PbCd5S6 (Pm) / DFT-r2SCAN / lattice parameter a: 7.095 Å / cell parameter along the b axis: 4.203 Å / cell length c: 10.63 Å
Sb₂Sc₂Se₃Te₃ (Cm), nanosheet, thickness of 3 layers / rVV10 / calculated E_gap: 0.00 eV
Au₅Ba₂Pt₅ (Pmmm), Pd_Au defect (6-fold site), 1 in every 10 substituted / DFT-r2SCAN / substitution energy E_sub: 0.15 eV
Cu₅Sc (P6/mmm), Pd_Cu defect (6-fold site), 10% Pd-doped / r²SCAN+D3(BJ)-ATM / N(E) within ~0.4 eV of EF: 0.497 states/eV per atom
FeNi₈Pt₂ (C2/m), (100) facet, t_film = 12.3 Å / DFT-HSE06 (remark: doubtful: it includes the strain energy of another functional's geometry) / E_surf: 1.73 J m-2
BrCa₄IN₂ (R-3m) / DFT-HSE06 / calculated largest gap near EF: 3.423 eV / calculated gap between the highest occupied and lowest unoccupied levels: 3.423 eV
In4Ga4S3Se5 (P3m1) / DD-RSH-CAM / calculated largest gap near EF: 1.749 eV / calculated gap between the highest occupied and lowest unoccupied levels: 1.749 eV
B₄MoV₂ (Immm), C_B defect (9-fold site), 1 in every 20 substituted / DFT-PBEsol (remark: doubtful: it relaxed to a cell whose proportions differ from the given one's by over 8%) / substitution energy E_sub: 1.67 eV
Cr₂Rh₃ (I4/mmm), Oᵢ[0] defect, cell size N_atoms = 25 / DFT-r2SCAN / largest atomic shift in the host crystal: 0.270 Å
AlBa₂Mg₃ (R-3m), Pb_Al defect, 1 in every 4 substituted / DFT-HSE06 (remark: doubtful: it includes the strain energy of another functional's geometry) / substitution energy E_sub: -1.08 eV
Pt3Cu2Al10 (I4/mmm), neutral Al vacancy (next to 4 Cu), 30-atom cell / DFT-r2SCAN / average outward breathing displacement of the defect's nearest neighbours: 0.012 Å / largest atomic shift in the host crystal: 0.056 Å
GeTi₂, (10-10)-oriented slab, thickness: approx. 12 Å / DFT-r2SCAN / workfunction: 4.11 eV
Co₂Cu₄NiPt (P3m1) / DFT-PBEsol / N(E) within ~0.2 eV of EF: 0.914 states/eV per atom / spin polarization around the Fermi energy: -50.48 % / arithmetic mean of the Voigt and Reuss shear moduli: 77.25 GPa / isotropic Young's modulus in the Voigt–Reuss–Hill (VRH) scheme: 205.6 GPa / c11: 349.6 GPa / c12: 167.0 GPa
Zr3VSe8 (R-3m), sheet, 1 layer / rVV10 / formation energy: -1.00 eV per atom
SbScSe₂Te (P1), Cl_Te defect (next to 2 Sb and 1 Sc), 1 in every 6 substituted / PET-OMat-S+D3(BJ) (machine-learned potential) / substitution energy E_sub: -0.81 eV
Zn6SeTe5 (Pm) / DFT-HSE06 / calculated largest gap near EF: 1.905 eV / calculated gap between the highest occupied and lowest unoccupied levels: 1.905 eV
SmCuSi (P63/mmc) / PET-OMat-S (machine-learned potential) / formation energy: -0.65 eV per atom
Ca₃Co₂O₆ (R-3c), Mg_Co defect (site 1 of 2), 1 in every 8 substituted / DFT-PBEsol / N(E) within ~0.4 eV of EF: 0.440 states/eV per atom / spin polarization around the Fermi energy: -60.59 % / net spin magnetic moment per cell: 12.99 Bohr magnetons / maximum local spin moment: 2.750 Bohr magnetons
MgNiP (P4/nmm), (100) facet, t_film = 9.4 Å / DFT-HSE06 / N(E) within ~0.2 eV of EF: 0.380 states/eV per atom
Sc5MoN6 (C2/m) / DFT (LDA) / N(E) within ~0.4 eV of EF: 0.367 states/eV per atom
MnTiVW (F-43m), Cr_Mn defect, 1 in every 8 substituted / DFT-PBEsol / substitution energy E_sub: 0.45 eV
Ga₂MgRh₄Zn (P4/mmm), Rh_Zn[0] defect, cell size N_atoms = 32 / rev-vdW-DF2 / N(E) within ~0.4 eV of EF: 0.446 states/eV per atom
wurtz-stannite Cu₂S₄SiZn, Sn_Zn defect, 1 in every 4 substituted / DFT-HSE06 / substitution energy E_sub: 1.98 eV
W2Al3Ge (Amm2) / DFT-PBEsol / N(E) within ~0.4 eV of EF: 0.672 states/eV per atom / maximum phonon frequency at Γ (simulation cell): 351.5 cm-1
La₂Rh, (11-20)-oriented slab, approximately 8 Å thick, with Ce on the outermost La sites / DFT-PBEsol / average nearest-neighbour interatomic distance: 2.701 Å / thickness between the outermost atoms: 6.094 Å / nearest-neighbour distance from a substitution site to the rest of the slab: 2.632 Å
Ruddlesden-Popper Cd₂Cl₇Rb₃ / DFT-PBEsol / cell volume per atom: 29.3 Å^3/atom
CrIrTi₂ (P4/mmm) / PBEsol+DMFT / largest screened d-shell local moment in the paramagnetic phase: 0.617 Bohr magnetons / largest equal-time local magnetic moment of any d shell: 2.087 Bohr magnetons
Pd3Pt3AlIn (C2/m) / DFT-HSE06 / formation energy: -0.65 eV per atom
CdPb₂STe₂ (P-3m1), (11-20) facet, t_film = 4.3 Å / EV93 / CBM depth below vacuum: 3.11 eV
FeMnNi₁₄ (P4/mmm), Vac_Ni[0] defect (site 3 of 5), 32-atom supercell, referenced to the pure elements / MACE-MPA-0 (machine-learned potential) / E_form: 1.73 eV
AsC₄PSe₂Sn₈ (Imm2) / DFT-r2SCAN / N(E) within ~0.4 eV of EF: 0.210 states/eV per atom / enthalpy of mixing ΔH_mix from the P-6m2 end members Sn₄C₂AsSe and Sn₄C₂PSe: 1.379 meV atom⁻¹
CaSn₆Sr (R-3m) / DFT-PBEsol / formation energy: -0.45 eV per atom